amorphous MgAl2O4, one Ne atom, at one cell's bottleneck, in a ring of 5 Al, 1 Mg and 6 O atoms, centred 1.8 Å from the nearest atom of the undisturbed glass, closest contact Ne to Mg 2.08 Å, at the transition state; r2SCAN+rVV10 (remark: a learned potential made the glass); highest harmonic vibrational wavenumber of the guest in the rigid glass: 420 cm⁻¹; ω<sub>harm</sub> of the guest (2nd highest mode, fixed host): 310 cm⁻¹
m-ZrO<sub>2</sub>, Al–Cl defect pair (Al<sub>Zr</sub>–Cl<sub>O</sub>), charge -1, spin 1/2, on the O site with 3 Zr at a mean 2.09 Å, about C1 symmetry, nucleus: Zr with 7 O at 2.07 to 2.27 Å, 3.19 Å from the atom with the most spin; r2SCAN on HSE06 geometries (remark: hardly checked against measurements for such a metal; much of the isotropic part may be the PAW potential's error; the isotropic part is numerically unsure by about 3 MHz; the orbital term is left out, and may be large; the isotropic part lacks core polarization; in a test radical the isotropic part was over 25% off the all-electron value); isotropic component of the ⁹¹Zr hyperfine tensor: 28.3 MHz
alpha-quartz SiO<sub>2</sub> (P3<sub>2</sub>21, No. 154), C–vacancy defect pair (C<sub>Si</sub>–V<sub>Si</sub>), charge -3, spin 1/2, about C1 symmetry, nucleus: C with 3 O at 1.20 to 1.35 Å, part of the defect, 8.78 Å from the atom with the most spin; HSE06 hybrid DFT (remark: HSE06, which gave the structure, may spread the hole too far); ¹³C hyperfine tensor eigenvalue with the smallest absolute value: -0.04 MHz; intermediate-magnitude principal value of the ¹³C hyperfine tensor: -0.09 MHz; principal ¹³C hyperfine coupling constant of largest magnitude: 0.13 MHz; core-polarization contribution to the ¹³C isotropic hyperfine coupling constant: 0.00 MHz
interstitial O near the SiO<sub>2</sub>/Si<sub>0.75</sub>Ge<sub>0.25</sub>(110) interface, with the Si<sub>0.75</sub>Ge<sub>0.25</sub> strained to Si, 0.3 Å into the amorphous SiO2 from interface 1, bonded to 2 Si at charge 0; TASK (remark: one site in one model; shallow levels aren't counted; the defect moves or rebonds away from this site); defect charge q stable over the whole Si<sub>0.75</sub>Ge<sub>0.25</sub> bandgap: 0.00 e
monoclinic HfO<sub>2</sub> (P2<sub>1</sub>/c, No. 14), Lu–S defect pair (Lu<sub>Hf</sub>–S<sub>O</sub>), 0 charge state, spin-1/2, at the O site with 3 Hf neighbors at an average distance of 2.08 Å, near-C1 symmetry; HSE06 hybrid DFT (remark: this charge is never the stable one); total hafnium spin population: 0.00 electrons; total lutetium spin population: 0.02 electrons; total oxygen spin population: 0.42 electrons; total sulfur spin population: 0.56 electrons
Mo<sub>3</sub>Al (Pm-3n, No. 223), vacancy-mediated Co diffusion, Mo-site species + V_Mo pair, chemical-potential range cut off by elemental precipitation or spontaneous vacancies, stability against other compounds not imposed; optB86b-vdW on r2SCAN geometries (remark: the same calculation in r2SCAN missed its lab check; an upper bound; diffusion in real samples may be far faster); E<sub>a</sub> for diffusion, equilibrium c<sub>v</sub>, Mo-rich: 5.62 eV; E<sub>a</sub> for diffusion, equilibrium c<sub>v</sub>, Al-rich: 5.32 eV
Cl diffusion along the Σ7 (111) twist grain boundary in fcc Cu; GGA-PBEsol (remark: the same calculation in r2SCAN missed its lab check); relative stability of substitutional Cl (energy above the lowest-energy Cl state there): 0.00 eV; E(Cl_Cu + V_Cu pair) − E(most stable Cl state there): 0.23 eV; energy difference between the Cl interstitial or interstitialcy and the most stable state of Cl there: 1.67 eV
near-interfacial V_O in an amorphous Al<sub>2</sub>O<sub>3</sub>/SiO<sub>2</sub> bilayer, both layers amorphous, 2.1 Å into the amorphous Al2O3 from interface 1, total charge +2, reaction: H in the O vacancy + H on a nearby anion → the vacancy + H2; HISS + transition-state theory with a kT/h prefactor (remark: one path at one site in one model; an end point may not be fully relaxed; may include a change elsewhere in the stack; the path dips below its start; the reactants have a lower arrangement; not checked against measurements); log₁₀ of the forward reaction rate (s⁻¹) including zero-point energy at 125 °C: 1.8; log₁₀ of the forward reaction rate (s⁻¹) including zero-point energy at 400 °C: 6.6
substitutional Si at the Zr site in an amorphous ZrO<sub>2</sub> stack between TiN(001) electrodes with 5.2 extra O/nm², site coordinated to 1 N and 6 O, 2.5 Å from the electrode's surface plane at interface 1, 8.6×10¹³ cm⁻²; GGA-PBEsol (remark: one site in one model; includes a wider rearrangement of the stack; not checked against measurements); formation energy ΔE<sub>form</sub> at μ<sub>e</sub> = electrode Fermi energy (reference phases: Si and HCP Zr): 2.80 eV
RuAl(110) surface carrying 1.0 F atoms per nm² on its terrace, etch step *RuF + *F → RuF2(g) (the Ru is an adatom, and takes F from the terrace), lateral cell area of 1.00 nm²; transition-state theory on r2SCAN+rVV10 (remark: not checked against measurements; r2SCAN+rVV10's magnetism here may be an artefact; the products lie above the transition state); log10 of the rate constant for crossing the barrier (in s⁻¹) at 25 °C: -5.4; log10 of the rate constant for crossing the barrier (in s⁻¹) at 250 °C: 2.2; log10 of the rate constant for crossing the barrier (in s⁻¹) at 600 °C: 6.2
Sc-doped m-HfO<sub>2</sub> (P21/c), 12.5 cat% Sc, with 3.12% compensating O vacancies, in-plane lattice fixed to the polar phase's (001) plane at -2% biaxial strain, most stable orientation of this phase, one Hf<sub>28</sub>Sc<sub>4</sub>O<sub>62</sub> special quasirandom structure; GGA-PBEsol (remark: not checked against measurements); relative energy with respect to the ferroelectric Pca2_1 film: -40.0 meV per formula unit
Si dangling bond back-bonded to three C atoms near the SiO<sub>2</sub>/4H-SiC(11-20) interface, 0.8 Å into the 4H-SiC from interface 2, total charge 0, reaction: Si• + H2 → Si-H + H; HSE06 hybrid DFT (remark: one path at one site in one model; this method missed its lab check); ΔE of reaction, isolated reactants to isolated products: 0.87 eV
the reaction CHNH2* → CHNH* + H* on Al/Cu-terminated θ-CuAl2(101); harmonic transition-state theory on r2SCAN+rVV10//rev-vdW-DF2 (remark: the same calculation in rev-vdW-DF2 missed its lab check on barriers); log10 of the forward rate constant in s⁻¹ at 200 °C: 4.1; log10 of the forward rate constant in s⁻¹ at 300 °C: 5.7; log10 of the forward rate constant in s⁻¹ at 400 °C: 6.9; log10 of the reverse rate constant in s⁻¹ at 300 °C, per site at unit coverages: 0.9
Y/P co-substituted Pca2₁ Hf<sub>0.5</sub>Zr<sub>0.5</sub>O<sub>2</sub> (Y on 3.12% of cation sites, P on 3.12% of cation sites), stress-free, single Hf<sub>15</sub>Zr<sub>15</sub>YPO<sub>64</sub> special quasirandom structure, lowest-barrier path found without constraints for polarization reversal in 32 formula units; HSE06 on r2SCAN+rVV10 geometries; theoretical E<sub>g</sub> (at the transition state): 5.44 eV
A-La<sub>2</sub>O<sub>3</sub>, C-on-La substitution (C<sub>La</sub>), +1 charge state, O sites with CN = 4, 4 and 4, point group C1; PBEsol at r2SCAN's lattice (remark: the structure may be metastable in r2SCAN); average distance between the defect C atom and 3 neighboring O atoms: 1.306 Å
beta-Si<sub>3</sub>N<sub>4</sub>, B–C defect pair (B<sub>Si</sub>–C<sub>Si</sub>), M<sub>tot</sub> = 2 μ_B at q = +1, M<sub>tot</sub> = 1 μ_B at q = 0, metastable state at q = +1; HSE06 hybrid DFT (remark: from an extrapolated curve; such barriers missed their lab check, and real ones can be far lower); Marcus hole-capture barrier, q = 0: 0.08 eV
gaseous Co(CO)2(NCMe), name: (acetonitrile)dicarbonylcobalt; ωB97M-V//ωB97X-D3(BJ) (remark: not checked against measurements); AIE (cation rearranges): 5.69 eV
WSi<sub>2</sub> (I4/mmm, No. 139), vacancy-mediated Rh diffusion, W-site species + V_W pair, chemical-potential range cut off by elemental precipitation or spontaneous vacancies, stability against other compounds not imposed; optB86b-vdW on r2SCAN geometries (remark: the same calculation in r2SCAN missed its lab check; may not be converged with the cell's size; an upper bound; diffusion in real samples may be far faster); E<sub>a</sub> for diffusion, equilibrium c<sub>v</sub>, W-rich: 9.05 eV; E<sub>a</sub> for diffusion, equilibrium c<sub>v</sub>, Si-rich: 8.13 eV
wurtzite AlN co-doped with Li (8.33% of cation sites) and Si (16.7% of cation sites), fully relaxed, single Al<sub>36</sub>Si<sub>8</sub>Li<sub>4</sub>N<sub>48</sub> SQS; r2SCAN+rVV10 (remark: the same calculation in HSE06 missed its lab check); theoretical E<sub>g</sub> (counting any defect levels): 3.03 eV
single aluminum adatom on cobalt (0001) subjected to 1.5% in-plane biaxial compression; RPBE (remark: not checked against measurements); ΔE<sub>hop</sub>, easy direction: 0.037 eV
amorphous In-Ga-Zn oxide (In:Ga:Zn = 5:1:6), O atom (bonded to 1 In and 3 Zn; 2.59 Å from the defect) at an O vacancy with one H 3.3 Å away (charge -1; as H on metal; the missing O was bonded to 2 In and 2 Zn; the metals nearest to the vacant site are In at 1.6 Å, Zn at 1.8 Å, Zn at 2.0 Å, Zn at 2.3 Å and Zn at 3.6 Å); LAK on r2SCAN geometries (remark: such values missed their lab check; a learned potential made the glass; it may ionize in a larger cell; metals trap two of the electrons, and in HSE06 such forms are almost never as stable as charge +1); C_Q(¹⁷O): 2.32 MHz
the reaction Rh(EtCp)* + H* → Rh* + EtCpH* on Rh(100), EtCpH: 1-ethylcyclopentadiene; RPBE//rev-vdW-DF2 (remark: the path may rise further; only an estimate, as no saddle converged); ΔE‡ from the separately adsorbed reactants: 2.47 eV
GaAs (F-43m, No. 216), Ni in an interstitial site at the As core of the perfect 60° dislocation, Burgers vector 1/2⟨110⟩, line along ⟨110⟩, glide plane (111), core structure: glide set, with a 5/7 ring and a single period, one defect per 16.0 Å of line; HSE06 on r2SCAN geometries (remark: the same calculation in r2SCAN missed its lab check in Si); defect–dislocation binding energy for q = 0, positive for attraction: 1.17 eV; defect–dislocation binding energy for q = +1, positive for attraction: 1.24 eV
gas-phase ligand exchange via proton transfer PtF<sub>6</sub> + CH<sub>3</sub>C(O)OH → Pt(CH<sub>3</sub>C(O)O)F<sub>5</sub> + HF; PBE0-D3(BJ)//ωB97X-D3(BJ) (remark: the same calculation in ωB97M-V missed its lab check on activation energies; strong spin-orbit coupling is left out); ΔH‡ (298 K, triplet path, vs. separated reactants): 12.6 kJ mol⁻¹